Simulation summary

| Crystal | Space group | System | Functional | Remark | Result | expt. |
|---|---|---|---|---|---|---|
| MgCuZn2Se4 | I-42m | - | TASK | - | density of electronic states g(E) within roughly 0.2 eV on either side of the Fermi level 0.687 states/eV per atom | - |
| Fe2Pt2Ni5 | C2/m | - | r2SCAN meta-GGA | - | density of electronic states g(E) within roughly 0.2 eV on either side of the Fermi level 0.821 states/eV per atom; electron spin polarization in an energy window around EF -64.30 %; max. atomic spin moment ms 3.067 μB | - |
| HfTi2Mo2N5 | R3m | - | SCAN+rVV10 | - | density of electronic states g(E) within roughly 0.2 eV on either side of the Fermi level 0.498 states/eV per atom | - |
| TiScBr6 | R-3 | constrained to the TiGaBr6 lattice | GAM | - | density of electronic states g(E) within roughly 0.2 eV on either side of the Fermi level 0.731 states/eV per atom; electron spin polarization in an energy window around EF 100 %; max. atomic spin moment ms 0.996 μB | - |
| PdNiInBi | P4mm | - | LAK | - | density of electronic states g(E) within roughly 0.2 eV on either side of the Fermi level 0.424 states/eV per atom; average Fermi velocity 5.814 10⁵ m/s | - |
| Au2AgCu2Zn2 | C2/m | - | rev-vdW-DF2 | - | density of electronic states g(E) within roughly 0.2 eV on either side of the Fermi level 0.280 states/eV per atom | - |
| Ca2MgAuN | P4/mmm | constrained to the Ca2MgZnN lattice | r2SCAN meta-GGA | - | density of electronic states g(E) within roughly 0.2 eV on either side of the Fermi level 0.505 states/eV per atom; VRH shear modulus G 33.36 GPa; VRH Young's modulus 84.28 GPa; elastic stiffness c11 108.6 GPa; elastic stiffness c12 22.83 GPa; elastic stiffness c13 37.37 GPa | - |
| Rb2TlScCl6 | P4/mmm | on the lattice of Cs2TlScCl6 | DFT (PBEsol) | - | density of electronic states g(E) within roughly 0.2 eV on either side of the Fermi level 0.152 states/eV per atom | - |
| Mn2PbAl | P4/mmm | on the lattice of Mn2GaAl | HSE03 | - | density of electronic states g(E) within roughly 0.2 eV on either side of the Fermi level 0.355 states/eV per atom; electron spin polarization in an energy window around EF -44.73 %; max. atomic spin moment ms 3.160 μB | - |
| Ti3Co4Pt | R-3m | - | AM05 | - | density of electronic states g(E) within roughly 0.2 eV on either side of the Fermi level 0.718 states/eV per atom | - |
| CrCo4Al3 | P4/mmm | - | LDA+SOC | - | density of electronic states g(E) within roughly 0.2 eV on either side of the Fermi level 0.706 states/eV per atom; max. atomic spin moment ms 1.437 μB; largest single-atom μ_orb (magnitude) 0.022 μB | - |
| InBi | P4/nmm | -2.4% (100) biaxial strain | DFT-LDA | doubtful | density of electronic states g(E) within roughly 0.2 eV on either side of the Fermi level 0.274 states/eV per atom; average Fermi velocity 6.112 10⁵ m/s | - |
| Ti5Co3 | P4/mmm | pressurized to 12 GPa | DFT-LDA | - | density of electronic states g(E) within roughly 0.2 eV on either side of the Fermi level 0.954 states/eV per atom | - |
| TiAsTe4 | P2/m | - | r²SCAN+D3(BJ) | doubtful: the k-mesh, or the interpolation on it, may be too coarse | density of electronic states g(E) within roughly 0.2 eV on either side of the Fermi level 0.441 states/eV per atom | - |
| In4Pd2GaAl | P-6m2 | - | DFT (PBEsol) | - | density of electronic states g(E) within roughly 0.2 eV on either side of the Fermi level 0.381 states/eV per atom | - |
| Al5N2P2As | I-4m2 | - | DFT (PBEsol) | - | density of electronic states g(E) within roughly 0.2 eV on either side of the Fermi level 0.078 states/eV per atom | - |
| NiAs-type PtSn | - | - | MS-PBEl | - | density of electronic states g(E) within roughly 0.2 eV on either side of the Fermi level 0.349 states/eV per atom; average Fermi velocity 10.11 10⁵ m/s | - |
| CdTaNi2 | P4/mmm | - | r2SCAN meta-GGA | - | density of electronic states g(E) within roughly 0.2 eV on either side of the Fermi level 0.434 states/eV per atom; average Fermi velocity 4.618 10⁵ m/s | - |
| Nb6PdGa | Pm-3 | - | DFT-LDA | - | density of electronic states g(E) within roughly 0.2 eV on either side of the Fermi level 1.540 states/eV per atom | - |
| Ta2VS2Se4 | P3m1 | - | rev-vdW-DF2 | - | density of electronic states g(E) within roughly 0.2 eV on either side of the Fermi level 0.766 states/eV per atom; electron spin polarization in an energy window around EF -17.95 %; max. atomic spin moment ms 0.755 μB | - |
| CaAg6Ge2 | P4/mmm | +2% (001) biaxial strain | HSE06 hybrid DFT | - | density of electronic states g(E) within roughly 0.2 eV on either side of the Fermi level 0.233 states/eV per atom; E_strain 3.938 meV per atom; avg. in-plane stress (+ = tension) 1.419 GPa | - |
| Y3IrAl3SnGe | P-6 | uniaxially strained by -1.5% along [11-20] | SOGGA | - | density of electronic states g(E) within roughly 0.2 eV on either side of the Fermi level 0.265 states/eV per atom | - |
| MnCo2Si | Fm-3m | constrained to the MnRh2Si lattice | PBEsol+SOC | - | density of electronic states g(E) within roughly 0.2 eV on either side of the Fermi level 0.410 states/eV per atom; max. atomic spin moment ms 3.194 μB; largest single-atom μ_orb (magnitude) 0.030 μB; average Fermi velocity 4.162 10⁵ m/s | unstrained MnCo2Si (L21, Fm-3m): ordered moment = 3.6 μB (for Mn) |
| V5Ir | Cmmm | - | DFT-LDA | - | density of electronic states g(E) within roughly 0.2 eV on either side of the Fermi level 0.800 states/eV per atom | - |